{"formula": "rhombohedral Li₂IrReO₆", "sg": "R3", "case": "+2% equibiaxial strain in (0001), other strain components zero", "xc": "DFT-PBEsol", "remark": "doubtful: the gap is so narrow that the bands may be crossed or inverted", "theoretical band gap [eV]": 0.13}